Relaxed structures from a DFT study of these cases:
- tricarbonyl(1,3-cyclohexadiene)ruthenium adsorbed on a full inhibitor layer of 3-hexyne (bound by hexyne → C6H9* + ½ H2; 2.8 per nm²) on bare TiN(100)
- the reaction Ru(chd)(CO)3 → Ru(chd)(CO)2* + CO* (Ru(chd)(CO)3 = tricarbonyl(1,3-cyclohexadiene)ruthenium) at a full inhibitor layer of 3-hexyne (bound by hexyne → C6H9* + ½ H2; 2.8 per nm²) on bare TiN(100)
- tricarbonyl(1,3-cyclohexadiene)ruthenium adsorbed on a full inhibitor layer of 3-hexyne (bound by hexyne → C6H9* + ½ H2; 2.8 per nm²), less one molecule per cell, on bare TiN(100)
- the reaction Ru(chd)(CO)3 → Ru(chd)(CO)2* + CO* (Ru(chd)(CO)3 = tricarbonyl(1,3-cyclohexadiene)ruthenium) at a full inhibitor layer of 3-hexyne (bound by hexyne → C6H9* + ½ H2; 2.8 per nm²), less one molecule per cell, on bare TiN(100)

They can include metastable forms and reference structures, such as a clean host or a free molecule. Learned potentials proposed many of the starting structures, and made any amorphous part.

A slab (C39H53N80O3RuTi80), relaxed in r2SCAN+rVV10 with the first 80 atoms held:
256
Lattice="13.3585 0 0 0 13.3585 0 0 0 30" pbc="T T F"
N 0 0 6
N 6.679 0 6
Ti 4.676 0.668 6
Ti 11.355 0.668 6
N 2.672 1.336 6
N 9.351 1.336 6
Ti 0.668 2.004 6
Ti 7.347 2.004 6
N 5.343 2.672 6
N 12.023 2.672 6
Ti 3.34 3.34 6
Ti 10.019 3.34 6
N 1.336 4.008 6
N 8.015 4.008 6
Ti 6.011 4.676 6
Ti 12.691 4.676 6
N 4.008 5.343 6
N 10.687 5.343 6
Ti 2.004 6.011 6
Ti 8.683 6.011 6
N 0 6.679 6
N 6.679 6.679 6
Ti 4.676 7.347 6
Ti 11.355 7.347 6
N 2.672 8.015 6
N 9.351 8.015 6
Ti 0.668 8.683 6
Ti 7.347 8.683 6
N 5.343 9.351 6
N 12.023 9.351 6
Ti 3.34 10.019 6
Ti 10.019 10.019 6
N 1.336 10.687 6
N 8.015 10.687 6
Ti 6.011 11.355 6
Ti 12.691 11.355 6
N 4.008 12.023 6
N 10.687 12.023 6
Ti 2.004 12.691 6
Ti 8.683 12.691 6
Ti 0 0 8.112
Ti 6.679 0 8.112
N 4.676 0.668 8.112
N 11.355 0.668 8.112
Ti 2.672 1.336 8.112
Ti 9.351 1.336 8.112
N 0.668 2.004 8.112
N 7.347 2.004 8.112
Ti 5.343 2.672 8.112
Ti 12.023 2.672 8.112
N 3.34 3.34 8.112
N 10.019 3.34 8.112
Ti 1.336 4.008 8.112
Ti 8.015 4.008 8.112
N 6.011 4.676 8.112
N 12.691 4.676 8.112
Ti 4.008 5.343 8.112
Ti 10.687 5.343 8.112
N 2.004 6.011 8.112
N 8.683 6.011 8.112
Ti 0 6.679 8.112
Ti 6.679 6.679 8.112
N 4.676 7.347 8.112
N 11.355 7.347 8.112
Ti 2.672 8.015 8.112
Ti 9.351 8.015 8.112
N 0.668 8.683 8.112
N 7.347 8.683 8.112
Ti 5.343 9.351 8.112
Ti 12.023 9.351 8.112
N 3.34 10.019 8.112
N 10.019 10.019 8.112
Ti 1.336 10.687 8.112
Ti 8.015 10.687 8.112
N 6.011 11.355 8.112
N 12.691 11.355 8.112
Ti 4.008 12.023 8.112
Ti 10.687 12.023 8.112
N 2.004 12.691 8.112
N 8.683 12.691 8.112
Ti 4.696 0.661 10.21
N 2.668 1.335 10.231
Ti 0.642 2.014 10.215
Ti 7.371 1.986 10.215
N 5.351 2.676 10.232
Ti 10.045 3.328 10.238
Ti 3.343 3.359 10.212
N 1.334 4.018 10.238
N 8.018 4.009 10.241
Ti 5.991 4.71 10.221
Ti 12.664 4.663 10.22
Ti 2.038 6.031 10.244
Ti 8.688 6.013 10.247
N 0.008 6.682 10.244
N 2.672 8.015 10.249
Ti 0.663 8.719 10.234
Ti 7.32 8.675 10.244
N 12.018 9.35 10.21
Ti 3.351 9.991 10.234
N 1.342 10.691 10.248
N 8.021 10.679 10.248
Ti 6.03 11.344 10.231
N 4.01 12.017 10.235
Ti 1.991 12.667 10.217
Ti 8.68 12.692 10.247
N 6.681 13.353 10.235
N 13.347 13.357 10.246
Ti 11.331 0.684 10.255
N 9.349 1.333 10.26
N 12.022 2.666 10.251
N 10.683 5.347 10.256
N 4.005 5.351 10.252
N 6.683 6.68 10.264
Ti 4.687 7.353 10.257
Ti 11.361 7.356 10.256
N 9.347 8.017 10.255
N 5.342 9.351 10.259
Ti 10.023 10.025 10.26
Ti 12.687 11.331 10.258
N 10.687 12.026 10.27
Ti 0.004 0.005 12.236
Ti 2.675 1.336 12.206
Ti 5.338 2.669 12.212
Ti 1.339 4.006 12.224
Ti 8.018 4.014 12.226
Ti 0.009 6.673 12.238
Ti 4.008 12.028 12.222
Ti 6.665 0.005 12.341
N 4.658 0.677 12.334
N 7.323 2.029 12.284
N 3.333 3.319 12.344
N 9.992 3.331 12.335
N 6.026 4.649 12.301
N 12.719 4.692 12.306
Ti 9.349 8 12.256
N 0.671 8.674 12.28
N 7.349 8.657 12.326
Ti 12.033 9.357 12.325
N 3.366 10.031 12.303
N 10.005 10.009 12.338
Ti 8.005 10.676 12.342
N 6.001 11.378 12.297
Ti 10.69 12.027 12.334
N 8.686 12.673 12.333
N 11.354 0.676 12.387
Ti 9.314 1.328 12.416
N 0.685 2.001 12.354
Ti 12.035 2.682 12.403
Ti 4.011 5.321 12.394
Ti 10.713 5.333 12.37
N 2.003 6.003 12.367
N 8.681 6.002 12.388
Ti 6.651 6.656 12.402
N 11.355 7.327 12.37
N 4.667 7.372 12.356
Ti 2.656 8.038 12.363
Ti 1.35 10.713 12.391
N 12.709 11.39 12.36
N 2.012 12.711 12.354
Ti 5.336 9.377 12.472
C 12.208 9.471 14.446
C 6.476 0.021 14.635
H 0.202 7.438 14.55
C 1.637 10.71 14.646
O 10.806 11.993 14.637
C 7.622 0.502 14.735
C 8.771 1.28 14.7
C 12.152 2.869 14.654
H 7.767 3.196 14.7
C 4.157 5.08 14.664
C 2.231 8.163 14.718
C 5.585 9.683 14.729
H 4.251 1.523 14.845
C 11.513 3.951 14.834
H 9.723 4.976 14.769
C 10.802 5.108 14.818
C 5.171 5.817 14.821
C 6.342 6.524 14.802
H 6.223 7.609 14.814
H 8.632 8.343 14.762
C 1.985 9.502 14.788
H 10.015 9.458 14.783
C 6.778 10.154 14.76
C 8.089 10.417 14.792
H 4.59 12.375 14.773
H 1.396 6.187 14.938
H 3.241 7.815 14.919
H 2.151 4.453 15.032
H 11.048 7.253 15.049
H 8.414 11.439 14.96
H 1.651 12.801 15.001
H 9.675 0.805 15.08
H 12.409 0.806 15.069
C 1.118 7.222 15.115
C 9.016 9.287 15.164
C 8.487 2.639 15.318
H 8.445 6.391 15.317
H 9.399 3.214 15.42
C 5.24 13.036 15.366
C 12.638 1.771 15.536
H 3.376 3.329 15.507
C 3.139 4.398 15.505
C 1.368 11.88 15.528
H 0.377 1.822 15.558
C 11.227 6.329 15.6
O 12.327 9.577 15.577
C 4.488 0.951 15.746
H 7.515 4.946 15.716
C 7.482 6.033 15.675
H 0.281 11.95 15.681
C 10.764 12.151 15.8
H 12.283 6.283 15.856
H 4.573 8.375 16.079
C 4.898 9.418 16.056
H 3.978 10.002 16.106
H 0.831 7.326 16.168
H 9.083 9.156 16.25
H 3.555 0.723 16.266
H 8.022 2.559 16.309
H 5.494 12.466 16.264
H 5.105 1.581 16.39
H 10.666 6.394 16.54
H 7.366 6.393 16.705
H 3.151 11.798 16.764
C 3.068 4.909 16.941
C 2.068 11.829 16.883
H 11.005 1.599 16.96
C 12.088 1.793 16.959
H 2.855 5.979 16.963
H 6.635 9.008 17.284
C 5.764 9.669 17.287
H 6.135 10.696 17.324
H 12.236 2.771 17.425
H 4.024 4.749 17.444
H 1.77 10.942 17.445
H 2.289 4.39 17.505
H 1.826 12.714 17.478
C 8.716 12.974 17.535
H 12.582 1.039 17.578
H 10.894 9.132 17.597
Ru 10.511 12.454 17.635
O 7.593 13.218 17.64
H 13.04 9.935 17.779
H 5.197 9.478 18.202
C 11.034 9.637 18.555
C 12.444 10.241 18.637
H 8.952 10.357 18.588
H 13.334 12.268 18.574
C 9.975 10.702 18.708
C 12.389 11.755 18.711
H 10.887 8.874 19.331
H 12.964 9.867 19.529
C 11.475 12.341 19.625
C 10.183 11.774 19.667
H 11.681 13.271 20.146
H 9.393 12.185 20.283

A slab (C39H53N80O3RuTi80), relaxed in r2SCAN+rVV10 with the first 80 atoms held:
256
Lattice="13.3585 0 0 0 13.3585 0 0 0 30" pbc="T T F"
N 0 0 6
N 6.679 0 6
Ti 4.676 0.668 6
Ti 11.355 0.668 6
N 2.672 1.336 6
N 9.351 1.336 6
Ti 0.668 2.004 6
Ti 7.347 2.004 6
N 5.343 2.672 6
N 12.023 2.672 6
Ti 3.34 3.34 6
Ti 10.019 3.34 6
N 1.336 4.008 6
N 8.015 4.008 6
Ti 6.011 4.676 6
Ti 12.691 4.676 6
N 4.008 5.343 6
N 10.687 5.343 6
Ti 2.004 6.011 6
Ti 8.683 6.011 6
N 0 6.679 6
N 6.679 6.679 6
Ti 4.676 7.347 6
Ti 11.355 7.347 6
N 2.672 8.015 6
N 9.351 8.015 6
Ti 0.668 8.683 6
Ti 7.347 8.683 6
N 5.343 9.351 6
N 12.023 9.351 6
Ti 3.34 10.019 6
Ti 10.019 10.019 6
N 1.336 10.687 6
N 8.015 10.687 6
Ti 6.011 11.355 6
Ti 12.691 11.355 6
N 4.008 12.023 6
N 10.687 12.023 6
Ti 2.004 12.691 6
Ti 8.683 12.691 6
Ti 0 0 8.112
Ti 6.679 0 8.112
N 4.676 0.668 8.112
N 11.355 0.668 8.112
Ti 2.672 1.336 8.112
Ti 9.351 1.336 8.112
N 0.668 2.004 8.112
N 7.347 2.004 8.112
Ti 5.343 2.672 8.112
Ti 12.023 2.672 8.112
N 3.34 3.34 8.112
N 10.019 3.34 8.112
Ti 1.336 4.008 8.112
Ti 8.015 4.008 8.112
N 6.011 4.676 8.112
N 12.691 4.676 8.112
Ti 4.008 5.343 8.112
Ti 10.687 5.343 8.112
N 2.004 6.011 8.112
N 8.683 6.011 8.112
Ti 0 6.679 8.112
Ti 6.679 6.679 8.112
N 4.676 7.347 8.112
N 11.355 7.347 8.112
Ti 2.672 8.015 8.112
Ti 9.351 8.015 8.112
N 0.668 8.683 8.112
N 7.347 8.683 8.112
Ti 5.343 9.351 8.112
Ti 12.023 9.351 8.112
N 3.34 10.019 8.112
N 10.019 10.019 8.112
Ti 1.336 10.687 8.112
Ti 8.015 10.687 8.112
N 6.011 11.355 8.112
N 12.691 11.355 8.112
Ti 4.008 12.023 8.112
Ti 10.687 12.023 8.112
N 2.004 12.691 8.112
N 8.683 12.691 8.112
Ti 4.696 0.66 10.21
N 2.668 1.334 10.231
Ti 0.643 2.016 10.216
Ti 7.37 1.986 10.213
N 5.35 2.677 10.232
N 12.022 2.665 10.248
Ti 10.045 3.329 10.237
Ti 3.341 3.359 10.212
N 1.334 4.019 10.239
N 8.017 4.008 10.242
Ti 5.993 4.711 10.221
Ti 12.663 4.661 10.219
Ti 2.037 6.032 10.247
Ti 8.686 6.011 10.246
N 0.007 6.683 10.246
Ti 11.36 7.356 10.248
Ti 0.664 8.722 10.239
Ti 7.319 8.674 10.244
N 12.018 9.35 10.209
Ti 3.352 9.99 10.236
N 1.343 10.69 10.248
N 8.022 10.678 10.248
Ti 6.03 11.343 10.233
N 4.01 12.017 10.236
Ti 1.991 12.664 10.217
Ti 8.678 12.691 10.245
N 6.68 13.352 10.234
N 13.348 13.357 10.245
Ti 11.333 0.684 10.253
N 9.35 1.333 10.258
N 10.682 5.346 10.253
N 4.005 5.352 10.254
N 6.682 6.679 10.264
Ti 4.688 7.354 10.26
N 2.673 8.016 10.253
N 9.346 8.016 10.255
N 5.344 9.351 10.263
Ti 10.024 10.024 10.258
Ti 12.688 11.33 10.253
N 10.687 12.026 10.267
Ti 0.006 0.007 12.234
Ti 2.675 1.337 12.205
Ti 5.338 2.668 12.209
Ti 1.337 4.007 12.226
Ti 8.019 4.011 12.229
Ti 0.005 6.672 12.23
Ti 4.01 12.027 12.223
Ti 6.668 0.004 12.344
N 4.659 0.678 12.339
N 7.324 2.027 12.279
N 3.335 3.321 12.335
N 9.995 3.332 12.334
N 6.024 4.646 12.3
N 12.717 4.694 12.304
Ti 9.349 7.998 12.251
N 0.672 8.672 12.306
N 7.353 8.655 12.335
Ti 12.039 9.351 12.325
N 3.37 10.033 12.301
N 10.008 10.01 12.332
Ti 8.009 10.676 12.34
N 6.003 11.378 12.299
Ti 10.692 12.027 12.326
N 8.688 12.672 12.331
N 11.356 0.674 12.385
Ti 9.317 1.326 12.399
N 0.685 2.003 12.361
Ti 12.03 2.676 12.397
Ti 4.006 5.33 12.377
Ti 10.705 5.329 12.367
N 1.998 6.009 12.381
N 8.68 6.001 12.393
Ti 6.658 6.652 12.423
N 11.352 7.326 12.354
N 4.668 7.373 12.352
Ti 2.648 8.051 12.365
Ti 1.338 10.717 12.404
N 12.708 11.389 12.352
N 2.012 12.713 12.352
Ti 5.348 9.376 12.481
C 12.221 9.434 14.45
C 6.525 0.031 14.624
H 9.964 9.336 14.606
C 1.613 10.75 14.636
O 10.833 11.994 14.647
C 7.666 0.527 14.743
C 8.796 1.321 14.694
C 12.132 2.873 14.652
H 7.645 3.14 14.685
C 4.099 5.007 14.694
C 6.272 6.486 14.745
H 3.496 8.046 14.728
C 11.547 3.984 14.837
C 10.891 5.174 14.822
C 5.093 5.76 14.807
H 1.223 6.455 14.845
H 6.119 7.567 14.794
C 2.432 8.271 14.771
C 2.072 9.576 14.792
C 5.632 9.688 14.755
C 6.82 10.176 14.76
C 8.126 10.46 14.8
H 4.605 12.456 14.787
H 12.463 6.665 14.92
H 8.432 11.494 14.924
H 4.427 1.637 14.964
H 3.019 3.229 14.98
H 9.814 5.115 14.965
H 1.668 12.842 14.982
H 12.531 0.831 15.095
H 9.722 0.883 15.067
H 9.363 3.348 15.132
C 8.497 2.708 15.23
H 2.065 4.668 15.18
H 10.846 7.28 15.213
H 8.565 8.402 15.191
C 9.071 9.368 15.23
H 8.36 6.401 15.327
C 3.05 4.24 15.4
C 11.506 6.431 15.386
C 5.299 13.065 15.384
C 12.683 1.818 15.548
C 1.578 7.258 15.499
C 1.4 11.927 15.527
H 0.415 1.95 15.58
O 12.326 9.512 15.584
H 7.458 4.932 15.688
C 7.395 6.018 15.659
H 0.321 12.011 15.724
C 4.621 0.999 15.83
C 10.816 12.202 15.8
H 0.714 7.735 15.958
C 4.993 9.465 16.121
H 4.65 8.429 16.187
H 4.084 10.063 16.193
H 3.672 0.803 16.334
H 8.197 2.699 16.286
H 2.153 6.779 16.296
H 9.409 9.526 16.26
H 5.555 12.453 16.253
H 5.273 1.549 16.51
H 11.684 6.36 16.465
H 7.242 6.362 16.689
H 3.231 11.848 16.688
C 3.256 4.16 16.911
C 2.155 11.883 16.853
H 11.073 1.475 16.978
C 12.128 1.815 16.972
H 4.22 3.705 17.14
H 6.777 9.071 17.288
C 5.907 9.733 17.313
H 6.283 10.759 17.323
H 12.126 2.819 17.402
H 2.471 3.559 17.377
H 3.243 5.154 17.361
H 1.878 11 17.432
H 1.942 12.772 17.453
C 8.794 13.073 17.538
H 12.718 1.162 17.618
Ru 10.603 12.591 17.626
H 10.98 9.221 17.728
H 13.1 10.102 17.722
O 7.667 13.292 17.653
H 5.373 9.557 18.251
H 0.083 12.439 18.498
C 11.155 9.8 18.638
C 12.564 10.412 18.617
H 9.072 10.519 18.671
C 12.504 11.926 18.673
C 10.097 10.872 18.759
H 11.043 9.098 19.475
H 13.147 10.051 19.473
C 11.612 12.532 19.599
C 10.321 11.971 19.683
H 11.833 0.115 20.092
H 9.547 12.397 20.308

A slab (C39H53N80O3RuTi80), relaxed in r2SCAN+rVV10 with the first 80 atoms held:
256
Lattice="13.3585 0 0 0 13.3585 0 0 0 30" pbc="T T F"
N 0 0 6
N 6.679 0 6
Ti 4.676 0.668 6
Ti 11.355 0.668 6
N 2.672 1.336 6
N 9.351 1.336 6
Ti 0.668 2.004 6
Ti 7.347 2.004 6
N 5.343 2.672 6
N 12.023 2.672 6
Ti 3.34 3.34 6
Ti 10.019 3.34 6
N 1.336 4.008 6
N 8.015 4.008 6
Ti 6.011 4.676 6
Ti 12.691 4.676 6
N 4.008 5.343 6
N 10.687 5.343 6
Ti 2.004 6.011 6
Ti 8.683 6.011 6
N 0 6.679 6
N 6.679 6.679 6
Ti 4.676 7.347 6
Ti 11.355 7.347 6
N 2.672 8.015 6
N 9.351 8.015 6
Ti 0.668 8.683 6
Ti 7.347 8.683 6
N 5.343 9.351 6
N 12.023 9.351 6
Ti 3.34 10.019 6
Ti 10.019 10.019 6
N 1.336 10.687 6
N 8.015 10.687 6
Ti 6.011 11.355 6
Ti 12.691 11.355 6
N 4.008 12.023 6
N 10.687 12.023 6
Ti 2.004 12.691 6
Ti 8.683 12.691 6
Ti 0 0 8.112
Ti 6.679 0 8.112
N 4.676 0.668 8.112
N 11.355 0.668 8.112
Ti 2.672 1.336 8.112
Ti 9.351 1.336 8.112
N 0.668 2.004 8.112
N 7.347 2.004 8.112
Ti 5.343 2.672 8.112
Ti 12.023 2.672 8.112
N 3.34 3.34 8.112
N 10.019 3.34 8.112
Ti 1.336 4.008 8.112
Ti 8.015 4.008 8.112
N 6.011 4.676 8.112
N 12.691 4.676 8.112
Ti 4.008 5.343 8.112
Ti 10.687 5.343 8.112
N 2.004 6.011 8.112
N 8.683 6.011 8.112
Ti 0 6.679 8.112
Ti 6.679 6.679 8.112
N 4.676 7.347 8.112
N 11.355 7.347 8.112
Ti 2.672 8.015 8.112
Ti 9.351 8.015 8.112
N 0.668 8.683 8.112
N 7.347 8.683 8.112
Ti 5.343 9.351 8.112
Ti 12.023 9.351 8.112
N 3.34 10.019 8.112
N 10.019 10.019 8.112
Ti 1.336 10.687 8.112
Ti 8.015 10.687 8.112
N 6.011 11.355 8.112
N 12.691 11.355 8.112
Ti 4.008 12.023 8.112
Ti 10.687 12.023 8.112
N 2.004 12.691 8.112
N 8.683 12.691 8.112
N 13.351 0.002 10.241
Ti 4.704 0.657 10.219
Ti 11.335 0.692 10.243
N 2.675 1.334 10.235
Ti 0.648 2.006 10.218
Ti 7.366 1.982 10.223
N 5.35 2.675 10.235
Ti 10.046 3.343 10.241
Ti 3.346 3.36 10.215
N 1.334 4.015 10.237
N 8.016 4.008 10.241
Ti 5.991 4.708 10.218
Ti 12.664 4.666 10.219
N 4.004 5.353 10.248
Ti 2.032 6.028 10.243
Ti 8.692 6.018 10.249
N 0.006 6.681 10.24
Ti 11.35 7.323 10.237
N 9.345 8.014 10.244
Ti 0.69 8.71 10.213
Ti 7.317 8.671 10.243
N 12.017 9.348 10.237
Ti 3.347 9.999 10.247
Ti 9.99 10.02 10.229
N 1.347 10.689 10.244
N 8.014 10.678 10.249
Ti 6.035 11.346 10.245
Ti 12.713 11.352 10.224
N 4.014 12.017 10.246
N 10.684 12.026 10.246
Ti 1.996 12.665 10.219
Ti 8.655 12.696 10.234
N 6.677 13.354 10.245
N 9.352 1.336 10.256
N 12.026 2.668 10.253
N 10.682 5.34 10.259
N 6.679 6.678 10.261
Ti 4.677 7.356 10.26
N 2.673 8.017 10.26
N 5.34 9.354 10.262
Ti 0.003 -0.001 12.231
Ti 2.676 1.338 12.21
Ti 5.346 2.67 12.22
Ti 1.337 4.007 12.221
Ti 8.019 4.022 12.222
Ti 13.352 6.682 12.237
Ti 12.023 9.359 12.218
Ti 4.008 12.023 12.238
Ti 10.69 12.027 12.229
N 0.691 1.997 12.334
N 7.337 2.035 12.302
N 9.996 3.324 12.331
N 6.021 4.65 12.3
N 12.716 4.694 12.3
Ti 9.358 7.997 12.25
N 0.632 8.687 12.279
N 7.354 8.655 12.311
N 3.362 10.028 12.329
N 10.035 10.016 12.337
Ti 8.017 10.675 12.34
N 6.007 11.38 12.323
N 8.694 12.67 12.339
Ti 6.669 0 12.406
N 4.662 0.676 12.359
N 11.36 0.663 12.379
Ti 9.32 1.327 12.361
Ti 12.04 2.673 12.373
N 3.332 3.324 12.351
Ti 3.994 5.33 12.385
Ti 10.712 5.315 12.414
N 1.994 6.006 12.355
N 8.684 6.001 12.381
Ti 6.636 6.659 12.389
N 4.661 7.373 12.367
N 11.36 7.352 12.394
Ti 2.649 8.037 12.36
Ti 1.33 10.709 12.397
N 12.681 11.36 12.382
N 2.009 12.708 12.36
Ti 5.347 9.367 12.472
C 6.685 0.213 14.633
C 4.063 5.196 14.648
H 8.8 8.187 14.589
C 1.541 10.659 14.639
C 12.463 2.815 14.705
C 10.795 4.846 14.731
H 1.022 6.183 14.692
H 13.305 7.614 14.709
C 5.691 9.608 14.701
H 10.993 0.143 14.789
C 7.819 0.757 14.835
C 11.64 3.748 14.805
H 9.752 4.536 14.774
C 5.152 5.812 14.823
C 6.408 6.348 14.801
C 2.044 8.096 14.773
H 10.18 9.307 14.817
C 1.836 9.434 14.817
C 6.902 10.027 14.782
C 8.223 10.257 14.8
C 9.091 1.22 14.863
H 9.245 2.297 14.929
H 2.136 4.299 14.929
H 7.514 4.482 14.9
H 0.958 1.865 15.009
H 6.49 7.409 15.039
H 3.039 7.706 14.976
H 8.584 11.27 14.975
H 1.643 12.745 15.018
H 3.905 2.528 15.098
C 0.881 7.19 15.097
C 9.148 9.097 15.103
H 4.646 0.398 15.174
H 12.941 0.816 15.193
H 8.486 5.946 15.162
H 10.846 6.976 15.222
C 13.298 1.829 15.417
C 7.523 5.484 15.355
H 5.332 12.175 15.436
C 10.172 0.354 15.481
C 3.063 4.481 15.491
C 5.545 13.246 15.541
C 1.38 11.828 15.557
C 11.101 6.012 15.667
H 0.316 11.929 15.805
H 9.752 12.765 15.817
H 12.16 6.035 15.915
H 4.633 8.248 15.932
C 4.883 9.314 15.94
H 3.924 9.828 15.869
C 3.625 3.14 15.961
H 0.727 7.075 16.177
H 9.139 8.83 16.166
H 11.708 11.453 16.183
H 10.611 0.846 16.354
H 2.778 5.091 16.356
H 7.433 5.33 16.436
H 13.016 9.578 16.453
H 2.892 2.585 16.552
H 4.521 3.289 16.565
H 10.549 5.923 16.609
H 3.27 11.767 16.616
H 10.312 10.627 16.827
C 2.203 11.74 16.84
C 13.339 2.038 16.929
H 11.578 8.695 16.927
C 5.794 0.239 17.004
C 11.357 10.857 17.036
H 5.999 1.306 17.112
H 0.373 3.029 17.165
C 12.184 9.572 17.169
C 5.577 9.65 17.255
H 5.837 10.71 17.304
H 0.619 1.29 17.405
H 12.339 1.965 17.36
H 6.502 9.08 17.368
H 1.996 10.809 17.372
H 6.662 13.054 17.384
H 1.978 12.574 17.509
H 4.933 13.347 17.628
H 4.932 9.419 18.106
C 11.416 11.684 18.301
H 10.774 12.559 18.313
C 12.739 9.427 18.571
H 13.176 8.46 18.802
O 8.967 8.737 18.958
C 12.634 11.779 19.049
C 13.341 10.563 19.206
C 9.828 9.329 19.43
H 12.942 12.679 19.567
H 0.858 10.497 19.84
Ru 11.335 10.315 20.053
C 10.444 11.563 21.2
C 11.861 9.189 21.51
O 9.898 12.333 21.85
O 12.186 8.487 22.355
